| formula | symmetry | case | theory | result |
|---|---|---|---|---|
| As$_3$BIn$_2$ | P3m1, trigonal | - | HSE06 | calculated band gap 0.00 eV |
| CrFeTe2 | P-3m1 | - | SevenNet-l3i5 (machine-learned potential) | volume 20.5 Å³ per atom |
| K$_2$O$_6$TaV | P4/mmm, tetragonal | - | MACE-MPA-0 (machine-learned potential) | lowest optical phonon at the zone centre (negative if imaginary) -453.3 cm⁻¹ |
| baddeleyite (O$_2$Zr) | - | -1.5% biaxial strain in the (001) plane | PET-MAD-S 1.6 (machine-learned potential) | energy relative to the unstrained cell 6.353 meV/atom; mean in-plane stress, positive in tension -5.751 GPa |